First-principles data

Al3GaSe2S2 [Cm] was studied in rev-vdW-DF2, where its volume equals 23.7 Å³/atom.

Within MACE-MPA-0 (machine-learned potential), NiCu3Al4 [Cmmm] is found to have a volume of 12.9 Å³/atom.

TiPtSe4 [C2/m] was studied in HSE06+D3, where its volume equals 21.6 Å³/atom.

Within PBEsol, Pt3Cu4 [R3m] is found to have a volume of 13.2 Å³/atom.

Sr3Au2Sn [P4/mmm] was studied in PBEsol, where its volume equals 28.1 Å³/atom.

Cd3ZnSTe3 [R3m] was studied in MACE-MPA-0 (machine-learned potential), where its volume equals 32.3 Å³/atom.

KAgF2 [Pmma] was studied in PET-MAD-S 1.6 (machine-learned potential), where its volume equals 16.4 Å³/atom.

Within r2SCAN, Ta2MoO6 [P42/mnm] is found to have a volume of 11.6 Å³/atom.

FeRhNi2 [I4/mmm] was studied in r2SCAN, where its volume equals 11.9 Å³/atom.

Within r2SCAN, NbMo4 [Fmmm] is found to have a volume of 16.1 Å³/atom.

Ir3Rh3Al8 [Pm] was studied in r2SCAN, where its volume equals 14.7 Å³/atom.

Within r2SCAN, Co2AuCu3Sn6 [P312] is found to have a volume of 18.6 Å³/atom.

Pd7SnGe2 [I4/mmm] was studied in PBEsol, where its volume equals 15.9 Å³/atom.

Within r2SCAN, AuPd2InSn2 [P-3m1] is found to have a volume of 20.2 Å³/atom.

NbCo [P63/mmc] was studied in r2SCAN, where its volume equals 13.9 Å³/atom.

Within HSE06, Sc2SbAsO6 [Pm] is found to have a volume of 14.7 Å³/atom.

LaYMg2Cd4 [P4/mmm] was studied in PBEsol, where its volume equals 23.5 Å³/atom.

WRh2 [Fmmm] was studied in r2SCAN, where its volume equals 14.4 Å³/atom.

Within PET-MAD-S 1.6+D3(BJ) (machine-learned potential), ZnCdHg4S2Se4 [Cm] is found to have a volume of 26.6 Å³/atom.

Within PBEsol, MgZnIn2Si2N6 [P1] is found to have a volume of 11.9 Å³/atom.

Hf2NiC [Cmcm] was studied in MACE-MPA-0 (machine-learned potential), where its volume equals 14.4 Å³/atom.

Within SevenNet-l3i5 (machine-learned potential), Ni3Sn2Bi [Cmcm] is found to have a volume of 18.2 Å³/atom.

Within PET-OMat-S (machine-learned potential), Ba2Sr4MgIn [P4mm] is found to have a volume of 47.8 Å³/atom.

SrGaTaO5 [C2/c] was studied in PBEsol, where its volume equals 13.6 Å³/atom.